{"compound": "TbPdSn", "space_group": "Pnma", "method": "r2SCAN, with independent particles", "film's extinction coefficient k at 365 nm": 1.92, "film's refractive index n at 365 nm": 2.61}
{"compound": "Cs₄Hg₃ZnGa₄Te₁₂", "space_group": "C2/c", "method": "r2SCAN+rVV10", "formation energy [eV per atom]": -0.68}
{"compound": "CaGd2ThAs4", "space_group": "R-3m", "system": "temperature: 300", "method": "Boltzmann equation in r2SCAN+rVV10", "remark": "without scattering by spins", "mean lattice thermal conductivity in r2SCAN with dispersion forces at 300 K [W/(m K)]": 6.9, "lattice thermal conductivity in its worst direction at 300 K by the Boltzmann equation in r2SCAN [W/(m K)]": 4.28, "ratio of the best direction's lattice thermal conductivity to the worst's at 300 K by the Boltzmann equation in r2SCAN": 1.93}
{"compound": "LiLa₂AuO₆", "space_group": "P2₁/c", "method": "DFT-r2SCAN", "shear modulus [GPa]": 53, "Young's modulus [GPa]": 136}
{"compound": "ErTaRu₂", "space_group": "Fm3̄m", "method": "DFT-r2SCAN", "volume [Å³ per atom]": 16.9}
{"compound": "PbNb₂O₆", "space_group": "P3̄", "method": "DFT-r2SCAN", "density [g/cm³]": 6.21, "energy above competing phases [meV/atom]": 20, "cohesive energy [eV/atom]": 6.20, "experiment": "PbNb2O6 (phase not stated): density 6.6 g/cm³ (298 K)"}
{"compound": "W₃Si₂O₁₂", "space_group": "Pbcn", "method": "r2SCAN+U", "formation energy [eV per atom]": -2.42}
{"compound": "Li₄YZnP₃", "space_group": "R3m", "method": "DFT-HSE06", "complexity factor of the electrons in HSE06": 5.4, "electron mass in HSE06, in the lightest direction [mₑ]": 0.35, "electron mass in HSE06, in the heaviest direction [mₑ]": 1.02, "least vertical distance from the electrons' band to the next, near its edge, in HSE06 [eV]": 1.48, "assured complexity factor of the electrons in HSE06": 5.4, "assured density-of-states mass of the electrons in HSE06 [mₑ]": 1.39}
{"compound": "Pt₂Au₄Ga", "space_group": "Cmmm", "method": "DFT-r2SCAN", "formation energy [eV per atom]": -0.18}
{"compound": "MnV₂O₆", "space_group": "Pbcn", "method": "PBEsol+U", "remark": "without LO-TO splitting", "highest zone-center phonon frequency [cm⁻¹]": 868}
{"compound": "Ni₂VO₄F", "space_group": "C2/c", "method": "r2SCAN+U", "bulk modulus [GPa]": 103}
{"compound": "LaNdO2Te", "space_group": "I4mm", "system": "temperature: 300", "method": "Boltzmann equation in r2SCAN", "mean lattice thermal conductivity in r2SCAN at 300 K [W/(m K)]": 7.6, "lattice thermal conductivity in its worst direction at 300 K by the Boltzmann equation in r2SCAN [W/(m K)]": 3.75, "ratio of the best direction's lattice thermal conductivity to the worst's at 300 K by the Boltzmann equation in r2SCAN": 2.54, "mean width of the phonons, as a share of their frequency, at 300 K by the Boltzmann equation in r2SCAN [%]": 1.45, "share of the lattice thermal conductivity that is tunnelling between modes at 300 K by the Boltzmann equation in r2SCAN [%]": 1.59}
{"compound": "K₂NaPO₄", "space_group": "Pnma", "method": "DFT-r2SCAN", "density [g/cm³]": 2.70, "energy above competing phases [meV/atom]": -8, "cohesive energy [eV/atom]": 4.59}
{"compound": "InSnI₃", "space_group": "R3c", "method": "TASK", "calculated excess of the least direct gap over the band gap in TASK [eV]": 0.00}
{"compound": "MgBe₃Te₄", "space_group": "Pmc2₁", "method": "r2SCAN+rVV10", "volume [Å³ per atom]": 25.0}
{"compound": "Sr3NiO4", "space_group": "Pmmm", "method": "r2SCAN+rVV10", "net magnetic moment [μB per atom]": 0.00}